Calculated properties

RaZr(AsO4)2 in C2/m by DFT-HSE06 → computed VBM–CBM gap 5.84 eV
RbGaBP2O8(OH) in P2_1/c by DFT-HSE06 → computed VBM–CBM gap 6.90 eV
Y2NiCu3 in Pmm2 by DFT-r2SCAN → computed VBM–CBM gap 0.00 eV
α-dizinc pyrophosphate in C2/c by DFT-HSE06 → computed VBM–CBM gap 5.94 eV
Cu2HgGeTe2Se2 in C2 by DFT-HSE06 → computed VBM–CBM gap 0.43 eV
Cs3Ca2CdF9 in P-3m1 by DFT-HSE06 → computed VBM–CBM gap 7.83 eV
BaSrZnO3 in Cmcm by DFT-r2SCAN → computed VBM–CBM gap 2.81 eV
Cs2BeGeSe4 in Fddd by DFT-HSE06 → computed VBM–CBM gap 2.90 eV
KLiRuF6 in P312 by DFT-HSE06 → computed VBM–CBM gap 2.53 eV
Eu2GdOsO6 in R-3 by DFT-r2SCAN → computed VBM–CBM gap 0.06 eV
KBeTiS3 in Cmcm by DFT-HSE06 → computed VBM–CBM gap 1.60 eV
MgIrF6 in P312 by DFT-HSE06 → computed VBM–CBM gap 2.17 eV
C15H13NO2 in P-1 by DFT-HSE06 → computed VBM–CBM gap 2.22 eV
neptunium(IV) chloride in I4_1/amd by r2SCAN+rVV10 → computed VBM–CBM gap 1.11 eV
AmO2 in Fm-3m by DFT-HSE06 → computed VBM–CBM gap 0.72 eV
Li4Sr3Sn2N6 in C2/m by DFT-HSE06 → computed VBM–CBM gap 2.51 eV
calcium magnesium disilicate in C2/c by DFT-HSE06 → computed VBM–CBM gap 6.37 eV
Ba2NiSi3 in P-62m by DFT-r2SCAN → computed VBM–CBM gap 0.00 eV
La6Bi3As2Se in C2/m by r2SCAN+rVV10 → computed VBM–CBM gap 0.00 eV
cubic LaNiO3 by r2SCAN+U → computed VBM–CBM gap 0.00 eV [experimental value: LaNiO3 (phase not stated): band gap = 0 eV (metallic, no gap)]
lanthanum tetraphosphate in C222_1 by DFT-r2SCAN → computed VBM–CBM gap 5.74 eV
Ba3Au2Al7 in R-3m by DFT-r2SCAN → computed VBM–CBM gap 0.00 eV
K3Ca2WO6 in C2/m by DFT-HSE06 → computed VBM–CBM gap 1.75 eV
TiRhIn5 in P4/mmm by DFT-r2SCAN → computed VBM–CBM gap 0.00 eV